Calculated properties

Formula	Space group	System	Method	Result
MgCd4ZnS6	No. 156	-	GLLB-SC	calculated VBM–CBM gap 2.75 eV
SnMgO2	No. 99	P = 3 GPa	PBE+D3(BJ)	mh* (harmonic average over directions) 0.694 mₑ